First-principles data

| Formula | Case | Functional | Density of states within about 0.2 eV of the Fermi energy [states/eV per atom] | Average Fermi velocity [10⁵ m/s] | Strain-induced change in total energy [meV/atom] | Average in-plane stress (tensile positive) [GPa] |
|---|---|---|---|---|---|---|
| L21 AlCu2Ti | (110) in-plane biaxial strain of -1% | DFT-HSE06 | 0.327 | 6.593 | 2.441 | -2.957 |